First-principles data

Crystal & System & Functional & Remark & Result \\
\hline
bare Cu(111) & tricarbonyl(trimethylenemethane)ruthenium adsorbed on a full inhibitor layer of hexafluoroacetylacetone (enol) (bound by Hhfac → C5HO2F6* + ½ H2; 2.7 per nm²), less one molecule per cell,, 1.48 nm² cell, gas at 10 Pa & transition-state theory on optB88-vdW//r²SCAN+rVV10 & not checked against measurements; the inhibitors move aside, over an unknown barrier; with estimated vibrations & log10 of the equilibrium site occupancy (fraction of sites) by the intact molecule at 250 °C, neglecting reactions -7.0 \\
clean TiN(100) & SiH3(NSi2H6) adsorbed on a full inhibitor layer of butanethiol (bound by BuSH → C4H9S* + ½ H2; 5.6 per nm²), 1.78 nm² cell, gas at 10 Pa & transition-state theory on r²SCAN+rVV10 & not checked against measurements; the reference layer relaxed to a lower form; with estimated vibrations & log10 of the equilibrium site occupancy (fraction of sites) by the intact molecule at 250 °C, neglecting reactions -9.8 \\
bare Co(0001) surface & MoO2Cl2 adsorbed on a full inhibitor layer of butylphosphonic acid (bound by BuPO3H2 → PC4H10O3* + ½ H2; 5.4 per nm²), less one molecule per cell,, 1.47 nm² cell, gas at 10 Pa & transition-state theory on optB88-vdW//r²SCAN+rVV10 & not checked against measurements; it binds more strongly between the inhibitors; rates may be too high at low temperature; with estimated vibrations & log10 of the equilibrium site occupancy (fraction of sites) by the intact molecule at 400 °C, neglecting reactions -6.6 \\
a-HfO$_2$ slab with 6.7 surface OH per nm² & (cyclopentadienyl)trimethoxohafnium adsorbed on a full inhibitor layer of acetic acid (bound by AcOH + OH* → C2H3O2* + H2O; 6.7 per nm²), less one molecule per cell,, 1.19 nm² cell, gas at 10 Pa & transition-state theory on rev-vdW-DF2//r²SCAN+rVV10 & not checked against measurements; one patch of a glass that a learned potential made; with estimated vibrations & log10 of the equilibrium site occupancy (fraction of sites) by the intact molecule at 250 °C, neglecting reactions -9.2 \\
bare Ru(10$\bar{1}$0) surface & MoCl5 adsorbed on a full inhibitor layer of aniline (bound by aniline → C6H6N* + ½ H2; 3.3 per nm²), 0.92 nm² cell, gas at 10 Pa & transition-state theory on r²SCAN+rVV10 & not checked against measurements; each molecule is taken to wait as the bound ion; r2SCAN+rVV10's magnetism here may be an artefact; the adsorbed precursor is ionized, so this holds only at about one per cell; with estimated vibrations & log10 of the equilibrium site occupancy (fraction of sites) by the intact molecule at 400 °C, neglecting reactions 0.0 \\
bare W(110) & NH3 adsorbed on a full inhibitor layer of butanethiol (bound by BuSH → C4H9S* + ½ H2; 6.1 per nm²), 1.48 nm² cell, gas at 10 Pa & transition-state theory on r²SCAN+rVV10 & this method missed its lab check on layers' densities and losses; includes a rearrangement of the surface & log10 of the equilibrium site occupancy (fraction of sites) by the intact molecule at 250 °C, neglecting reactions -11.8 \\
2×1 reconstruction of Si(100) with one OH and one H coadsorbed on each dimer and OH at the same end of every dimer in a row & MoCl5 adsorbed on a full inhibitor layer of (dimethylamino)trimethylsilane (bound by SiMe3(NMe2) + H* → SiC3H9* + C2H7N; 3.4 per nm²), less one molecule per cell,, 1.18 nm² cell, gas at 10 Pa & transition-state theory on optB88-vdW//r²SCAN+rVV10 & not checked against measurements; an electron may have moved between the precursor and the surface; with estimated vibrations & log10 of the equilibrium site occupancy (fraction of sites) by the intact molecule at 400 °C, neglecting reactions -3.4 \\
amorphous SiO$_2$ with Si-bound CH$_3$ groups at an areal density of 4.1 nm⁻² & bis(ethylbenzene)molybdenum adsorbed, 1.45 nm² cell, gas at 10 Pa & transition-state theory on optB88-vdW//r²SCAN+rVV10 & not checked against measurements; one patch of a glass that a learned potential made; the slab may have a lower form & log10 of the equilibrium site occupancy (fraction of sites) by the intact molecule at 250 °C, neglecting reactions -5.7 \\
bare cubic-phase TaN(100) with a distortion & HfCl4 adsorbed on a full inhibitor layer of butylphosphonic acid (bound by BuPO3H2 → PC4H10O3* + ½ H2; 5.2 per nm²), 1.54 nm² cell, gas at 10 Pa & transition-state theory on optB88-vdW//r²SCAN+rVV10 & not checked against measurements; includes a change in the slab's buckling; the ideal slab's distortion is peculiar to this cell; with estimated vibrations & log10 of the equilibrium site occupancy (fraction of sites) by the intact molecule at 250 °C, neglecting reactions -7.5 \\
β-Si$_3$N$_4$(0001) functionalized with Si-H (6.0 nm⁻²) and NH (6.0 nm⁻²) & tricarbonyl(2,3-dimethylbutadiene)ruthenium adsorbed, 1.50 nm² cell, gas at 10 Pa & transition-state theory on r²SCAN+rVV10 & not checked against measurements & log10 of the equilibrium site occupancy (fraction of sites) by the intact molecule at 250 °C, neglecting reactions -8.9 \\
bare WC(0001), ending in W & bis(cyclopentadienyl)ruthenium adsorbed, 0.88 nm² cell, gas at 10 Pa & transition-state theory on r²SCAN+rVV10 & not checked against measurements; a lower, reacted state exists; the adsorbed molecule has a nearly broken bond & log10 of the equilibrium site occupancy (fraction of sites) by the intact molecule at 250 °C, neglecting reactions 0.0 \\
wurtzite CoO(0001) with 5.7 bridging OH per nm² (a model of cobalt's native oxide) & tricarbonyl(trimethylenemethane)ruthenium adsorbed on a full inhibitor layer of 3-hexyne (bound by hexyne + H* → C6H11*; 2.8 per nm²), 1.40 nm² cell, gas at 10 Pa & transition-state theory on r²SCAN+rVV10 & not checked against measurements; with estimated vibrations & log10 of the equilibrium site occupancy (fraction of sites) by the intact molecule at 250 °C, neglecting reactions -10.6 \\